First-principles data

When IrRuGe$_2$ (iridium ruthenium germanide) (space group Pmc2$_1$) is calculated with PET-OMAD-S (machine-learned potential), the ΔE$_f$ is -0.31 eV atom⁻¹.
When CoPdGe (cobalt palladium germanide) (space group P4/nmm) (at the lattice parameters of IrPdGe) is calculated with r²SCAN, the electronic density of states near the Fermi level (within about 0.2 eV) is 0.503 states/eV per atom, the electron spin polarization in an energy window around E$_F$ is -60.24 % and the max. atomic spin moment m$_s$ is 1.272 μ_B.
We ran GGA-PBE on SrCaSTe (space group R3m) and found that its calculated energy band gap is 1.58 eV.
When ordered Hf$_{0.25}$Ti$_{0.75}$Si (space group Pm) (Pm ordering, 30% unlike pairs) is calculated with PET-OMAD-S (machine-learned potential), the ΔE$_f$ is -0.86 eV atom⁻¹.
We ran GGA-PBEsol on ordered Hf$_{0.5}$Zr$_{0.5}$Nb$_2$ (space group F$\bar{4}$3m) (at the lattice parameters of HfZrW$_4$) and found that its mean nearest-neighbour (NN) spacing is 2.827 Å and its ⟨d$_{NN}$⟩ (Nb site, 6-fold coordination) is 2.674 Å.
We ran optB88-vdW on HfSiO4 (space group P-3m1) and found that its calculated minimum direct band gap is 3.674 eV.
When Lu$_2$InGaSe$_6$ (lutetium indium gallium selenide) (space group P$\bar{6}$m2) is calculated with MACE-MPA-0+D3(BJ) (machine-learned potential) (remark: without LO-TO splitting), the highest optical phonon frequency at Γ is 250 cm-1.
We ran GGA-PBEsol on HfTaNb$_2$C$_4$ (hafnium tantalum niobium carbide) (space group C2/m) and found that its V/N is 11.3 Å³ per atom.